At the r²SCAN+rVV10 level, a single Ga adatom on monolayer 1T-ZrS2 (remark: this method missed its lab check on metal adatoms; may depend on the cell and k-mesh) shows an E_ads (vs. isolated atom, negative = bound) of -2.502 eV.
At the rev-vdW-DF2 level, a single Sb adatom on bare ZrN(100) (remark: not checked against measurements; the program warned about an electronic state) shows an E_ads (vs. isolated atom, negative = bound) of -3.403 eV.
According to RPBE, a H monomer on Au(111) (remark: not checked against measurements) has an E_ads (vs. isolated atom, negative = bound) of -1.922 eV.
At the RPBE level, an isolated Cu adatom on Al(111) under 3% biaxial compressive strain (remark: the same calculation in r2SCAN+rVV10 missed its lab check on metal adatoms) shows an E_ads (vs. isolated atom, negative = bound) of -2.309 eV.
According to r²SCAN+rVV10, a single Ir adatom on one-layer MoS2 (remark: this method missed its lab check on metal adatoms) has an E_ads (vs. isolated atom, negative = bound) of -3.192 eV.
At the RPBE level, Pd/TiN(111) (Ti-terminated, clean), single adatom (remark: the same calculation in r2SCAN+rVV10 missed its lab check on metal adatoms; the program warned about an electronic state; the slab's magnetism may be an artefact) shows an E_ads (vs. isolated atom, negative = bound) of -3.991 eV.
According to r²SCAN+rVV10, a single Pd adatom on Ir(100) (remark: this method missed its lab check on metal adatoms) has an E_ads (vs. isolated atom, negative = bound) of -4.769 eV.
According to RPBE, a Ge monomer on Fe(100) (remark: not checked against measurements) has an E_ads (vs. isolated atom, negative = bound) of -4.448 eV.
According to r²SCAN+rVV10, a single W adatom on Cu(111) with Si in a quarter of its top layer (remark: this method missed its lab check on metal adatoms; functionals disagree on its spin; the added element's arrangement is assumed) has an E_ads (vs. isolated atom, negative = bound) of -3.383 eV.
According to PBEsol, a Mn monomer on bare InAs(110) (remark: the same calculation in r2SCAN+rVV10 missed its lab check on metal adatoms; the adatom is metastable, as it's lower once it enters or rearranges the surface) has an E_ads (vs. isolated atom, negative = bound) of -2.659 eV.
At the r²SCAN+rVV10 level, a S monomer on Ta(100) (remark: not checked against measurements) shows an E_ads (vs. isolated atom, negative = bound) of -7.535 eV.
According to r²SCAN+rVV10, a Zr monomer on Os(0001) (remark: this method missed its lab check on metal adatoms) has an E_ads (vs. isolated atom, negative = bound) of -7.349 eV.
According to r²SCAN+rVV10, a single Hf adatom on clean tetragonal W2N(001) (β-Mo2N structure) (remark: this method missed its lab check on metal adatoms; the adatom is metastable, as it's lower once it enters or rearranges the surface; the slab's magnetism may be an artefact; the surface is metastable, as it has a lower form) has an E_ads (vs. isolated atom, negative = bound) of -6.351 eV.
At the rev-vdW-DF2 level, a single In adatom on Ge(100)-(2×1), with one H on each dimer atom (remark: the same calculation in r2SCAN+rVV10 missed its lab check on metal adatoms) shows an E_ads (vs. isolated atom, negative = bound) of -1.314 eV.
According to r²SCAN+rVV10, a single Sb atom adsorbed on monolayer 1T-SnS2 (remark: not checked against measurements; may depend on the cell and k-mesh) has an E_ads (vs. isolated atom, negative = bound) of -0.796 eV.
At the RPBE level, an isolated silicon adatom on Ru(0001) at full hydrogen coverage of the fcc hollows (remark: not checked against measurements) shows an E_ads (vs. isolated atom, negative = bound) of -4.146 eV.